DFT results

Crystal & Space group & System & Functional & Remark & Result \\
\hline
hexagonal NiPb & P6$_{3}$/mmc, no. 194 & - & r2SCAN & - & volumetric mass density 11.83 g cm⁻³; energy relative to competing phases 72 meV per atom; cohesive energy per atom 3.66 eV/atom; density of states at the Fermi energy 0.52 per eV per atom \\
Ti2VPd & P4/mmm & - & r2SCAN & - & shear modulus μ 53 GPa; modulus of elasticity in tension 142 GPa \\
HgIn4Te3 & P-43m & (110) surface & r2SCAN+rVV10 & - & ionisation energy 4.6 eV \\
(100)-oriented tetragonal Hf$_{5}$BN$_{4}$ surface & I4/m, no. 87 & - & r2SCAN & - & surface energy per unit area 2.2 J/m2 \\
trigonal Ti$_{2}$V$_{4}$O$_{9}$ & P$\bar{3}$c1, no. 165 & - & HSE06 & - & computed smallest valence-to-conduction band separation at the same k-point 1.49 eV \\
AlTi$_{3}$N$_{2}$ MAX phase & - & no spin & r2SCAN & - & volumetric mass density 4.64 g cm⁻³; cohesive energy per atom 6.04 eV/atom; density of states at the Fermi energy 0.50 per eV per atom \\
orthorhombic yttrium(III) telluride & Fddd, no. 70 & - & HSE06 & - & computed band gap E$_{g}$ 1.3 eV \\
Zr6C2O & Pnnm & (011) surface & r2SCAN & - & surface energy per unit area 2.0 J/m2 \\
monoclinic tristrontium aluminate & P2$_{1}$, no. 4 & - & r2SCAN+rVV10 & - & net spin moment 0.0 μB/atom \\
(010)-oriented orthorhombic Y$_{2}$InSn$_{3}$ surface & Cmmm, no. 65 & - & r2SCAN & - & workfunction 3.6 eV \\
ZrS & P4/nmm & (001) surface & r2SCAN & - & energy of hydrogen adsorption with the regularized-restored SCAN (r²SCAN) functional 0.07 eV; ΔE_OH* (r2SCAN) -0.889 eV; r2SCAN adsorption energy of H relative to that of OH 0.95 eV \\
monoclinic AgCuCdSiSe$_{4}$ & Pc, no. 7 & - & r2SCAN & - & volume per atom 24 A^3/atom \\
SrCd2 & Imma & neutral Sr vacancy, Sr-rich & r2SCAN & - & E$_{f}$ 2.2 eV \\
hexagonal TlVCl$_{3}$ & P6$_{3}$/mmc, no. 194 & - & r2SCAN+rVV10 & - & volumetric mass density 5.00 g cm⁻³; energy relative to competing phases -26 meV per atom; cohesive energy per atom 3.82 eV/atom \\
orthorhombic RbPdCd$_{3}$ & Imma, no. 74 & - & r2SCAN & - & ΔE$_{f}$ -0.2 eV/atom \\
higher manganese silicide Mn$_{4}$Si$_{7}$ & - & B$_\text{i}$ center & PBEsol & may include the filling of a band & binding energy (BE) of one additional B atom -2.91 eV \\